Simulation summary

surface layer doped with phosphorus (2×10¹⁹ cm⁻³, initially 30 nm deep) in germanium with 1×10¹⁷ cm⁻³ background gallium after 1300 s of diffusion at 680 °C by VASP (LDA) → active doping level at the surface 1.76 10¹⁹ cm⁻³
100 nm of Ge with 4×10²⁰ cm⁻³ Ga on 1×10¹⁶ cm⁻³ Sb, after 0.069 s at 780 °C by r²SCAN solubilities by mass action, with pair-diffusion equations → active doping level at the surface 39.8 10¹⁹ cm⁻³
60 nm of Si with 1×10²¹ cm⁻³ P on 2×10¹⁸ cm⁻³ B, after 0.001 s at 1250 °C with 0.55 times the interstitials by r²SCAN solubility by mass action in a pair-diffusion simulation → active doping level at the surface 32.2 10¹⁹ cm⁻³
33 nm As-doped Si (3×10²⁰ cm⁻³) on B-doped Si (5×10¹⁸ cm⁻³) after annealing at 1250 °C for 0.0044 s with 5 times the interstitial concentration by r²SCAN solubility by mass action in a pair-diffusion simulation → active doping level at the surface 22.2 10¹⁹ cm⁻³